At the rMS-RPBEl level, SbS<sub>2</sub>H (R3m) shows a density of states within about 0.2 eV of the Fermi level of 0.625 states/eV per atom and a mean Fermi velocity of 4.480 10⁵ m/s. At the SCAN level, Ta2IrGe2 (P4/mbm) shows a density of states within about 0.2 eV of the Fermi level of 0.767 states/eV per atom. According to PBEsol+SOC, YCuGa (C2/m) (on the lattice of YAgGa) has a density of states within about 0.2 eV of the Fermi level of 0.563 states/eV per atom. At the BLYP level, Pb<sub>2</sub>HgSTe<sub>2</sub> (I4/mmm) shows a density of states within about 0.2 eV of the Fermi level of 0.091 states/eV per atom. At the TASK level, PuRh<sub>2</sub>Si<sub>2</sub> (I4/mmm) (+3% equibiaxial strain in (100)) (remark: not the ground state) shows a density of states within about 0.2 eV of the Fermi level of 0.571 states/eV per atom, a spin polarisation near the Fermi level of 37.83 % and a largest spin moment on one atom of 5.340 μB. At the GGA-PBEsol level, Hf<sub>2</sub>Ti<sub>2</sub>MoIr<sub>3</sub> (I-4m2) (+1% biaxial strain in (001), no Poisson relaxation) (remark: doubtful: the average over energy may be far from the value at the Fermi level itself, and can even change the other way) shows a density of states within about 0.2 eV of the Fermi level of 0.484 states/eV per atom. According to vdW-DF, Ba<sub>2</sub>IrPtO<sub>6</sub> (Fm-3m) has a density of states within about 0.2 eV of the Fermi level of 1.292 states/eV per atom. At the r²SCAN+D3(BJ) level, 3R-TaS<sub>2</sub> shows a density of states within about 0.2 eV of the Fermi level of 0.747 states/eV per atom and a mean Fermi velocity of 2.695 10⁵ m/s. At the GGA-PBEsol level, Nb<sub>2</sub>Ru<sub>5</sub>Al (Pmmm) (lattice fixed to that of Nb<sub>2</sub>Ru<sub>5</sub>Co) shows a density of states within about 0.2 eV of the Fermi level of 0.913 states/eV per atom. At the LDA level, ScTiPbN (P-3m1) (lattice fixed to that of ScTiSnN) shows a density of states within about 0.2 eV of the Fermi level of 0.458 states/eV per atom. According to GGA-PBEsol, TiTaGe (P4/nmm) has a density of states within about 0.2 eV of the Fermi level of 0.593 states/eV per atom. At the OFR2 level, TaNi3 (Pmmn) (-1.5% biaxial strain in the (001) plane, other dimensions held) shows a density of states within about 0.2 eV of the Fermi level of 0.595 states/eV per atom.